Computed values

weissbergite (thallium antimony disulfide) (space group No. 2) / r²SCAN and r²SCAN+rVV10 / electronic part of the relative permittivity (εel): 9.17 / ionic dielectric constant ε_ion: 37.1 / refractive index (RI): 3.03 / Δn: 0.581 / reflectance in the transparent region below the gap: 0.254 / clamped-ion polarisability: 18.7 Å³ per formula unit [observed: electronic permittivity = 10.732 (300 K, refractive index dispersion)]
C-type vanadium(III) metaphosphate (space group No. 9) / HSE06 hybrid DFT / electronic part of the relative permittivity (εel): 2.74 / refractive index (RI): 1.66 / Δn: 0.014 / reflectance in the transparent region below the gap: 0.061 / clamped-ion polarisability: 14.0 Å³ per formula unit
AgSbSO₂F₆ (space group No. 14) / r2SCAN meta-GGA / electronic part of the relative permittivity (εel): 2.38 / ionic dielectric constant ε_ion: 2.78 / refractive index (RI): 1.54 / Δn: 0.076 / reflectance in the transparent region below the gap: 0.045 / clamped-ion polarisability: 12.6 Å³ per formula unit
BaBi₂O₄ (space group No. 166) / r²SCAN and r²SCAN+rVV10 / electronic part of the relative permittivity (εel): 4.65 / ionic dielectric constant ε_ion: 6.93 / refractive index (RI): 2.16 / Δn: 0.217 / reflectance in the transparent region below the gap: 0.134 / clamped-ion polarisability: 18.6 Å³ per formula unit
CaLaCuSe3 (space group Cmcm) / r²SCAN and r²SCAN+rVV10 / electronic part of the relative permittivity (εel): 7.01 / ionic dielectric constant ε_ion: 8.21 / refractive index (RI): 2.65 / Δn: 0.138 / reflectance in the transparent region below the gap: 0.204 / clamped-ion polarisability: 23.7 Å³ per formula unit
hexagonal perovskite Ba₃YbRu₂O₉ / PBEsol+U / electronic part of the relative permittivity (εel): 7.80 / ionic dielectric constant ε_ion: 22.1 / refractive index (RI): 2.79 / Δn: 0.870 / reflectance in the transparent region below the gap: 0.223 / clamped-ion polarisability: 35.0 Å³ per formula unit
SrAg₂MnV₂O₈ (space group No. 15) / r²SCAN+U and HSE06 / electronic part of the relative permittivity (εel): 4.21 / ionic dielectric constant ε_ion: 8.59 / refractive index (RI): 2.05 / Δn: 0.047 / reflectance in the transparent region below the gap: 0.119 / clamped-ion polarisability: 23.3 Å³ per formula unit
Au₃NbTe₂Se₂ (space group No. 35) / HSE06 hybrid DFT / electronic part of the relative permittivity (εel): 8.12 / refractive index (RI): 2.85 / Δn: 0.083 / reflectance in the transparent region below the gap: 0.231 / clamped-ion polarisability: 38.2 Å³ per formula unit
K₆CuSi₂O₈ (space group No. 2) / HSE06 hybrid DFT / electronic part of the relative permittivity (εel): 2.46 / refractive index (RI): 1.57 / Δn: 0.099 / reflectance in the transparent region below the gap: 0.049 / clamped-ion polarisability: 22.5 Å³ per formula unit
barium tetrafluoroborate (space group No. 12) / r2SCAN meta-GGA / electronic part of the relative permittivity (εel): 2.01 / ionic dielectric constant ε_ion: 4.60 / refractive index (RI): 1.42 / Δn: 0.015 / reflectance in the transparent region below the gap: 0.030 / clamped-ion polarisability: 8.34 Å³ per formula unit
RbSc(SO₄)₂ (space group No. 164) / r2SCAN meta-GGA (remark: has imaginary modes) / electronic part of the relative permittivity (εel): 2.49 / refractive index (RI): 1.58 / Δn: 0.044 / reflectance in the transparent region below the gap: 0.050 / clamped-ion polarisability: 15.2 Å³ per formula unit / max. polar LO freq.: 1297 1/cm [observed: RbSc(SO4)2 (phase not stated): refractive index = 1.553 (single crystal, at 589 nm, greatest principal value)]
cubic HfO2 (space group Fm-3m) / HSE06 hybrid DFT / electronic part of the relative permittivity (εel): 4.58 / refractive index (RI): 2.14 / Δn: 0.000 / reflectance in the transparent region below the gap: 0.132 / clamped-ion polarisability: 4.20 Å³ per formula unit [observed: HfO2 (phase not stated): electronic permittivity = 4 (from refractive index squared), refractive index = 2.08 (at 600 nm, 298 K)]